First-principles data

BiTiWO6 [C2] | r2SCAN+U shifted to the HSE06 gap | long-wavelength refractive index 2.60 | high-frequency dielectric constant ε∞ 6.74 | n at 589 nm 2.45 | double refraction at long wavelengths 0.110 | Δn(589 nm) 0.136 | direct optical absorption onset E_onset at 1 μm⁻¹ 1.13 eV